## Zn2Mg5O7 [C2/m], +4.5% uniaxial strain along [010]
DFT (r2SCAN) results
static dielectric constant: 17.7